Calculated properties

ordered In0.75Al0.25As in P-43m, no. 215, rhodium at the indium position (Rh_In), atomically ordered alloy | r2SCAN+rVV10 with HSE06 band edges (remark: such peaks were too low in GaN) | luminescence band maximum for radiative capture of an electron by the defect with charge +1: 0.44 eV
pristine (100) facet of Cu, ordered monolayer of the carboxylic acid C8H8O2 (R-COOH → RCOO* + ½ H2, R = benzyl), 5.26 molecules/nm², 2 per cell | optB88-vdW on rev-vdW-DF2 geometries (remark: this kind of calculation missed its lab check; such changes were mostly too negative; noisy by about 0.05 eV) | work function difference (coated minus uncoated): -0.58 eV